Computed values

## Pb (metallic lead) [Fm3̄m, no. 225], (110) face, 15.9 Å thick slab, relaxed (1×1) surface, cleaved between atomic layers 1.77 Å apart, Pb atom 1.43 Å below the topmost atom
r2SCAN results
outward displacement from the ideal bulk position: 0.01 Å
lateral atomic relaxation from the bulk-truncated position: 0.00 Å
Bader charge: -0.03 e
nearest-neighbour Pb-Pb distance: 3.376 Å

## SiO₂ (silicon dioxide) [P3₁21, no. 152], (101̄0) face, α-quartz structure, 17.0 Å slab, relaxed in the 1×1 cell, a corrugated cut whose sides interlock by 1.15 Å, with O outermost on both sides, on one of the slab's two faces, for the outermost O atom
r2SCAN results
remark: the slab may have begun to change phase, so it may depend on the thickness; may depend on the slab's thickness
outward relaxation from the bulk position (lower of 2 distinct values): -2.38 Å
outward displacement from the bulk site, higher of its 2 distinct values: 0.29 Å
in-plane displacement from the bulk position, smallest of 2 distinct values: 1.35 Å
in-plane shift from the bulk-terminated position, upper of its 2 distinct values: 1.68 Å
q_Bader (lower of 2 distinct values): -1.62 e
Bader atomic charge (maximum of 2 unique values): -1.46 e

## Co (cobalt) [P6₃/mmc, no. 194], [12̄10]-oriented step edge, as found on vicinal surfaces inclined toward (101̄0), on the (101̄1) face, (404̄3) vicinal slab, no reconstruction, step height 1 layer, terrace width 17.0 Å, short first interlayer spacing on the terrace, second-lowest-energy step-edge termination (PBEsol), minimum coordination number 6 at Co, evaluated at the Co site of coordination number 6 within 2.92 Å
PBEsol results
z − z_bulk (z along the outward normal of the vicinal surface): -0.12 Å
average bond length change relative to bulk: -2.7 %
centre of gravity of the occupied d states referenced to the Fermi energy: -2.02 eV
local magnetic moment: 1.87 Bohr magnetons

## CuAl₂ (copper dialuminide) [I4/mcm, no. 140], (001) face, C16 structure, 16.8 Å slab, relaxed in the 1×1 cell, cut between atomic planes 1.20 Å apart, with Cu outermost on one side and Al on the other, on the side cut with Cu outermost, for the Al atom 1.17 Å below the outermost atom
r2SCAN results
outward displacement from the ideal bulk position: 0.24 Å
lateral atomic relaxation from the bulk-truncated position: 0.74 Å
Bader charge: 1.10 e
shortest aluminum-copper distance: 2.439 Å

## NiAl [Pm-3m], kink in the step along [1-11] on the (110) surface, unreconstructed, from the vicinal (6 5 -2) surface with kinks 8.3 Å apart and terraces 7.7 Å wide, the sort of kink that has 0.5 more Al atoms than the crystal and its terraces would have, for the Al atom with 12 neighbours within 2.98 Å
PBEsol results
z − z_bulk (z along the outward normal of the vicinal surface): 0.15 Å
average bond length change relative to bulk: 0.8 %

## InAs (indium(III) arsenide) [F4̄3m, no. 216], (111) face, top As atom on the As termination, 21.2 Å thick (1×1) slab with opposite In and As terminations, cut between layers 2.65 Å apart and relaxed
r2SCAN results
remark: may depend on the slab's thickness
outward displacement from the ideal bulk position: 0.00 Å
lateral atomic relaxation from the bulk-truncated position: 0.00 Å
Bader charge: -0.62 e
shortest arsenic-indium distance: 2.628 Å
local magnetic moment: 0.31 Bohr magnetons

## CuZn [Pm-3m], (100) surface, 17.5 Å slab, relaxed in the 1×1 cell, cut between atomic planes 1.46 Å apart, with Zn outermost on one side and Cu on the other, on the side cut with Zn outermost, for the outermost Zn atom
r2SCAN results
outward displacement from the ideal bulk position: -0.05 Å
lateral atomic relaxation from the bulk-truncated position: 0.00 Å
Bader charge: 0.13 e
shortest zinc-copper distance: 2.477 Å

## Be1 Cu1 (110) surface [Pm3̄m, no. 221], slab thickness 17.0 Å, 1×1 surface unit cell, geometry optimized, interplanar distance at the cut 1.89 Å, mixed Cu/Be termination on both faces, Be at depth 1.83 Å from the uppermost atom
r2SCAN results
outward displacement from the ideal bulk position: 0.03 Å
lateral atomic relaxation from the bulk-truncated position: 0.00 Å
Bader charge: 1.43 e
shortest beryllium-copper distance: 2.263 Å